Simulation summary

TPSS gives ThCr2Si2-type LaPd$_{2}$As$_{2}$ (+1.5% (001) biaxial strain) a density of states within about 0.2 eV of the Fermi level of 0.325 states/eV per atom.

LAK predicts that Ta4Ru2N3 (C2/m) (+1.5% biaxial strain in the (001) plane, other dimensions held) has a density of states within about 0.2 eV of the Fermi level of 0.538 states/eV per atom.

r²SCAN predicts that SbGaN2 (P-4m2) has a density of states within about 0.2 eV of the Fermi level of 0.350 states/eV per atom and a mean Fermi velocity of 4.425 10⁵ m/s.

r2SCAN+D3(BJ) gives TaMoS$_{3}$Se (P3m1) (+0.5% (0001) biaxial strain) a density of states within about 0.2 eV of the Fermi level of 0.417 states/eV per atom.

LDA predicts that intermetallic Ni$_{3}$Zn$_{2}$Al (P4/mmm) (+2.4% strain applied along the [110] axis) has a density of states within about 0.2 eV of the Fermi level of 0.538 states/eV per atom.

GGA-PBE gives fluorite-type NiSi$_{2}$ a density of states within about 0.2 eV of the Fermi level of 0.304 states/eV per atom, a mean Fermi velocity of 6.854 10⁵ m/s, a shear modulus (Hill average) of 47.35 GPa, a Young's modulus (Hill average) of 128.1 GPa, an elastic constant C11 of 181.2 GPa and an elastic constant C12 of 127.0 GPa.

GGA-PBEsol gives Si$_{2}$CGe (P3m1) a density of states within about 0.2 eV of the Fermi level of 0.265 states/eV per atom and a mean Fermi velocity of 5.657 10⁵ m/s.

WC predicts that intermetallic VPtNi (Pmmm) (+1.5% (001) biaxial strain) has a density of states within about 0.2 eV of the Fermi level of 0.844 states/eV per atom.

GGA-PBEsol predicts that a 2D slab of niobium selenide (NbSe$_{2}$) (uniaxial strain ε$_{yy}$ = +0.5%, y in-plane and ⊥ shortest lattice vector) has a density of states within about 0.2 eV of the Fermi level of 0.902 states/eV per atom.

WC gives intermetallic Na$_{2}$Zn (I4/mcm) a density of states within about 0.2 eV of the Fermi level of 0.420 states/eV per atom.

r²SCAN predicts that TaW6 (Fmmm) has a density of states within about 0.2 eV of the Fermi level of 0.364 states/eV per atom.

SCAN gives Pt2Cu2Al (I4/mmm) a density of states within about 0.2 eV of the Fermi level of 0.216 states/eV per atom.